In2SiF6 (space group P6_3mc, No. 186) by r2SCAN → r2SCAN gap without SOC 4.01 eV
Na2Cd2TeO6 (space group C2/m, No. 12) by r2SCAN → V_zz at the Na nucleus -0.89 ×10²¹ V/m², EFG asymmetry parameter η at the Na site 0.46, abs(C_Q) for Na 2.24 MHz, highest-frequency Na NQR line 1.16 MHz, V_zz at the Cd nucleus 8.91 ×10²¹ V/m², EFG asymmetry parameter η at the Cd site 0.17
Cu3AsSe4 (space group P-43m, No. 215) by r2SCAN → N(E_F) 0.32 per eV per atom
La3RhIrPtSn3 (space group P-6, No. 174) by r2SCAN → V_zz at the La nucleus -8.56 ×10²¹ V/m², EFG asymmetry parameter η at the La site 0.62, abs(C_Q) for La 42.6 MHz, highest-frequency La NQR line 8.76 MHz, V_zz at the Rh nucleus 1.46 ×10²¹ V/m², EFG asymmetry parameter η at the Rh site 0.00
intermetallic Fr2ZnPb (space group Cmcm, No. 63) by r2SCAN → V_zz at the Fr nucleus -7.72 ×10²¹ V/m², EFG asymmetry parameter η at the Fr site 0.05, V_zz at the Zn nucleus -11.7 ×10²¹ V/m², EFG asymmetry parameter η at the Zn site 0.39, abs(C_Q) for Zn 34.4 MHz, highest-frequency Zn NQR line 10.0 MHz
sodium cerium iodide (Na2CeI6) (space group R-3, No. 148) by r²SCAN+rVV10 → m* of holes parallel to the (001) plane 3.7 mₑ, m*_h,∥c 1.4 mₑ
europium tin iodide (EuSn2I6) (space group R-3m, No. 166), 119Sn Mössbauer effect by r²SCAN+rVV10 → isomer shift (IS) at the Sn site relative to CaSnO3 or SnO2 4.06 mm/s, quadrupolar splitting for Sn -0.08 mm/s, V_zz at the Sn nucleus 0.95 ×10²¹ V/m², EFG asymmetry parameter η at the Sn site 0.00
intermetallic Ta2Nb5Pt (space group I4/mmm, No. 139) by r2SCAN → Ta 5d partial density of states at the Fermi level per eV per Ta atom 0.45, Nb 4d partial density of states at the Fermi level per eV per Nb atom 0.66, Pt 5d partial density of states at the Fermi level per eV per Pt atom 0.44
intermetallic Y3IrAg (space group Fmmm, No. 69) by r2SCAN → V_zz at the Ag nucleus 3.99 ×10²¹ V/m², EFG asymmetry parameter η at the Ag site 0.48
AgGeO(AsO4) (space group C2/c, No. 15) by r2SCAN → mean Bader charge on silver atoms 0.74 e, mean Bader charge on germanium atoms 2.60 e, mean Bader charge on arsenic atoms 2.84 e, mean Bader charge on oxygen atoms -1.24 e
Ba2SeCl2 (space group P-3m1, No. 164) by r²SCAN+rVV10 → mean Bader charge on barium atoms 1.54 e, mean Bader charge on selenium atoms -1.44 e, mean Bader charge on chlorine atoms -0.82 e
iron indium tin oxide (FeIn2SnO6) (space group P1, No. 1) by r²SCAN+U → mean atoms-in-molecules (AIM) basin volume for Fe 10.0 Å³, mean atoms-in-molecules (AIM) basin volume for In 12.0 Å³, mean atoms-in-molecules (AIM) basin volume for Sn 10.2 Å³, mean atoms-in-molecules (AIM) basin volume for O 13.0 Å³
C16H24N6O10 (space group P-1, No. 2) by r²SCAN+rVV10 → V/N 8.4 Å³/atom
NiCu3 (space group R-3m) by r2SCAN (remark: elastically unstable) → elastic constant C11 300 GPa, elastic constant C12 136 GPa, elastic constant C13 96.5 GPa, elastic constant C33 344 GPa, elastic constant C44 39.2 GPa, elastic constant C14 -63.0 GPa
HgGeSe (space group P3m1, No. 156) by r²SCAN+rVV10 → ratio of bulk to shear moduli (K/G) 3.51, longitudinal speed of sound 2.10 km/s, transverse wave speed c_T 0.96 km/s, mean sound velocity v_m 1.08 km/s, T_Debye 106 K, minimum lattice thermal conductivity 0.25 W/m·K
intermetallic Y3Ir2 (space group R-3c, No. 167) by r2SCAN → density of states at the Fermi level with spin-orbit coupling 0.51 per eV per atom, spin-orbit-corrected cohesive energy E_coh 5.70 eV/atom